Calculated properties

Within r²SCAN, an isolated sheet of Ge2SbScSe5 (remark: doubtful: it includes the strain energy of another functional's geometry) is found to have a formation energy per atom of -0.65 eV per atom. Co2Pd2Si3Ge (Pm) was studied in PBEsol (remark: doubtful: it includes the strain energy of another functional's geometry), where its formation energy per atom equals -0.50 eV per atom. Within LDA, orthorhombic Ag-Ni-Sn compound AgNi2Sn (Pmm2, orthorhombic) (remark: doubtful: it includes the strain energy of another functional's geometry) is found to have a formation energy per atom of -0.01 eV per atom. Within PBEsol, tetragonal lanthanum aluminum gallium oxide (La2AlGaO6) (P4/mmm, tetragonal) ((2+2) SL) is found to have a formation energy per atom of -3.10 eV per atom. Within MACE-MPA-0 (machine-learned potential), trigonal ordered Si0.75Sn0.25 (P3m1, trigonal) is found to have a formation energy per atom of 0.13 eV per atom. monoclinic tantalum molybdenum sulfide (TaMoS4) (Cm, monoclinic) was studied in LDA (remark: doubtful: it includes the strain energy of another functional's geometry), where its formation energy per atom equals -1.25 eV per atom. trigonal Al2B2N2AsP (P3m1, trigonal) ((2+2) SL) was studied in PBEsol, where its formation energy per atom equals -0.70 eV per atom. A sheet of InS was studied in r2SCAN+D3(BJ) (remark: doubtful: it includes the strain energy of another functional's geometry), where its formation energy per atom equals -0.71 eV per atom.